DFT results

BaRuO4 in I41/a | r2SCAN (remark: not the ground state) | formation energy -1.85 eV per atom
SrRhGa3 in I4mm, (100) surface, 8.7 Å film | PBEsol | WF 3.36 eV
orthorhombic BaMgSi (010) surface in Pnma, No. 62, 11.9 Å film | PBEsol | ionization potential (IP) 3.03 eV
hexagonal CaPt2 in P63/mmc, No. 194 | SOGGA | electronic density of states near the Fermi level (within about 0.4 eV) 0.595 states/eV per atom
rhombohedral TiSn3S8 in R-3m, No. 166 | r2SCAN | lattice constant a 7.371 Å | lattice parameter c 17.49 Å
orthorhombic SrSc2O4 (strontium scandate) in Cmcm, No. 63, neutral Sc vacancy, 42-atom cell | TASK | net spin magnetic moment per cell 3 μ_B | largest single-site spin moment (m_max) 0.749 μ_B
tetragonal Ca2MgPd3As4 in P-4m2, No. 115, substitutional Pt impurity at the Pd site (4-fold site), 1 in 12 | optB88-vdW | electronic density of states near the Fermi level (within about 0.4 eV) 0.360 states/eV per atom
trigonal HfZrTa2Te8 in P-3m1, No. 164, substitutional S impurity at the Te site (site 1 of 4), 1 in 24 | HSE06+D3(BJ) | substitution energy E_sub -0.86 eV
tetragonal BaSc2Pt2 in I4/mmm, No. 139, substitutional Mg impurity at the Sc site, 1 in 10 | HSE06 (remark: doubtful: it includes the strain energy of another functional's geometry) | substitution energy E_sub 0.19 eV
2H-ScCuO2 in P63/mmc, No. 194, substitutional vanadium impurity at the Sc site, 1 in 8 | r²SCAN+rVV10 (remark: doubtful: the run may have ended in a false, metastable or unconverged electronic or spin state) | largest single-site spin moment (m_max) 1.688 μ_B
hexagonal Mg3Pt2PdGa3 (10-10) surface in P-62m, No. 189, 18.1 Å film | HSEsol (remark: doubtful: it includes the strain energy of another functional's geometry) | surface energy σ 1.35 J m⁻²
tetragonal Ru3RhAl4 (110) surface in P4/mmm, No. 123, 10.5 Å film | HSE06 | electronic density of states near the Fermi level (within about 0.2 eV) 0.523 states/eV per atom